Computed values

Within r²SCAN, Ti2W2AlC3 in P3m1 is found to have a lattice constant a of 3.048 Å, a lattice constant c of 23.72 Å, a density of 9.165 g/cm³, a mean distance to the nearest neighbour of 2.211 Å, a shortest distance from Al to its first shell of neighbours of 2.780 Å and a longest distance from Al to its first shell of neighbours of 3.048 Å.

In2PSb in R3m (+1.5% uniaxial strain along [0001]) was studied in r²SCAN, where its lattice constant a equals 4.387 Å, its lattice constant c equals 22.03 Å, its density equals 5.189 g/cm³, its mean distance to the nearest neighbour equals 2.643 Å, its shortest distance from P to its first shell of neighbours equals 2.575 Å and its longest distance from P to its first shell of neighbours equals 2.652 Å.